{"compound": "3R-NbS2", "method": "rVV10", "density of electronic states g(E) within roughly 0.4 eV on either side of the Fermi level [states/eV per atom]": 0.733}